crystal & space group & case & lab value & method & result \\
\hline
InCuF₄ & C2/m, no. 12 & -0.8% biaxial strain parallel to (001) & - & DFT-PBEsol & cell volume per atom 13.9 Å^3/atom \\
CdPbSe₂ & P3m1, no. 156 & - & - & HSE06@PBE & theoretical smallest direct gap 2.216 eV \\
TaO₂F & P4₂/mmc, no. 131 & at a pressure of 4.5 GPa & TaO2F (Pm-3m) at ambient pressure: optical gap = 4.1 eV (powder, diffuse reflectance) & HSE06@PBE & theoretical electronic band gap 3.94 eV \\
3C-AlN & - & -2% biaxial strain parallel to (111) & - & WC & hole effective mass (harmonic mean over directions) 0.665 mₑ \\
BSb & - & isolated sheet & - & DFT-r2SCAN & valence band maximum below the vacuum level 4.66 eV \\
MoTiPb₂O₆ & Fm3̄m, no. 225 & - & - & DFT (LDA) & D(E) averaged from about 0.2 eV below to about 0.2 eV above E_F 0.408 states/eV per atom \\
ScInSi2O7 & C2 & - & - & DFT-PBEsol & unit-cell parameter a 6.570 Å; unit-cell parameter b 8.582 Å; unit cell dimension c 4.717 Å; volumetric mass density 4.197 g/cc; average nearest-neighbour interatomic distance 1.720 Å; angle between the a and c axes of the conventional cell 102.7 ° \\
W2CoSi & F-43m & - & - & RPBE & D(E) averaged from about 0.2 eV below to about 0.2 eV above E_F 0.501 states/eV per atom; mean Fermi velocity ⟨v_F⟩ 3.673 10⁵ m/s; spin polarization P close to the Fermi level 63.20 %; maximum spin magnetic moment on a single atom 0.889 μ_B \\